formula, symmetry, theory, ΔE_f [eV per atom]
layered perovskite Li2SrTa2O7, "I4/mmm, no. 139", SevenNet-0 (machine-learned potential), -2.8